Simulation summary

fluorinated monoclinic HfO2(-111) with a surface F density of 18.3 × 10¹⁴ cm⁻², surface F atom (bonded to Hf; 0.5 Å below the adsorbate-free surface's top heavy atom) beside intact adsorbed iPrOH, adsorption density 0.76 nm⁻² / r2SCAN on r2SCAN+rVV10 geometries (remark: the surface is metastable, as it has a lower form; a bond of the surface opens) / initial-state Bader charge of F (no core hole): -0.68 e / Bader charge on core-ionised F, counting the hole's positive charge: 0.05 e
α-cristobalite SiO2(101) with 2.4 OSiMe3 and 2.4 OH per nm², F atom (bonded to Si of the surface; accepting an H bond from O) of reacted SiF4 (split into CH3F3Si (with CH3 from the slab, with no bond to the surface) and F (on Si)), coverage 0.61 per nm² / r2SCAN on r2SCAN+rVV10 geometries (remark: one of several forms of this termination; other products may be lower) / initial-state Bader charge of F (no core hole): -0.86 e / Bader charge on core-ionised F, counting the hole's positive charge: -0.05 e / number of electrons gained by the adsorbate on core-hole formation from Bader analysis, which overestimates the charge transfer: 0.18
bare TiN(100), F atom (bonded to Ti of the surface; one of 2 alike) of reacted XeF2 (split into Xe (on Ti) and 2 × F (on Ti)), coverage 0.86 per nm² / r2SCAN on r2SCAN+rVV10 geometries (remark: other products may be lower) / initial-state Bader charge of F (no core hole): -0.69 e / Bader charge on core-ionised F, counting the hole's positive charge: -0.01 e / number of electrons gained by the adsorbate on core-hole formation from Bader analysis, which overestimates the charge transfer: 0.35
Ni3Si (Pm-3m), F(i) diffusion, F surrounded by 4 Ni and 2 Si at the rate-determining saddle point for three-dimensional diffusion / r2SCAN / Bader charge on F: -0.80 e / V_Bader(F): 7.8 Å³
(2×2)-O_fcc/Ir(111) at θ_O = 0.25, F atom (bonded to C; one of 2 alike) of intact adsorbed CF2, adsorption density 0.98 nm⁻² / r2SCAN on r2SCAN+rVV10 geometries (remark: at best metastable, as a reacted form is lower) / initial-state Bader charge of F (no core hole): -0.65 e / Bader charge on core-ionised F, counting the hole's positive charge: 0.03 e / number of electrons gained by the adsorbate on core-hole formation from Bader analysis, which overestimates the charge transfer: 0.70
4H-SiC (P63mc), interstitial F neighboring interstitial F, 4H polytype, charge 0, atom: F with 3 Si at 1.84 to 2.06 Å, 1 F at 2.13 Å and 5 C at 2.31 to 2.34 Å, part of the defect / r2SCAN / ground-state partial charge on fluorine from Bader analysis: -0.94 e
OH-terminated amorphous InGaZnO4 (6.9 OH nm⁻²), F atom (in F4HOW; bonded to W; accepting an H bond from O; one of 4 alike) of the adsorbed product of the step O-WF5* + H2O → O-WF4(OH)* + HF (earlier: WF6 binds at O-H and loses F as HF), adsorption density 0.86 nm⁻² / r2SCAN on r2SCAN+rVV10 geometries (remark: one small patch, and a learned potential made the glass; the surface is metastable, as it has a lower form; the product may have lower forms) / initial-state Bader charge of F (no core hole): -0.63 e / Bader charge on core-ionised F, counting the hole's positive charge: 0.03 e / number of electrons gained by the adsorbate on core-hole formation from Bader analysis, which overestimates the charge transfer: 0.28 / max–min spread in initial-state F 1s chemical shifts among like atoms: 0.17 eV
clean W(110) surface, F atom (bonded to Mo, and to W of the surface; one of 2 alike) of intact adsorbed MoF6, adsorption density 0.88 nm⁻² / r2SCAN on r2SCAN+rVV10 geometries (remark: partly dissociated, with a bond stretched by over 18%; at best metastable, as a reacted form is lower; may include a change of magnetic state) / Bader charge on core-ionised F, counting the hole's positive charge: -0.05 e / number of electrons gained by the adsorbate on core-hole formation from Bader analysis, which overestimates the charge transfer: 0.57